| Crystal | Symmetry | System | Method | Surface formation energy [J/m²] |
|---|---|---|---|---|
| (001)-oriented CaCuCrS$_3$ surface | P2$_1$/m, No. 11 | S termination above S and Cr | r²SCAN | 0.59 |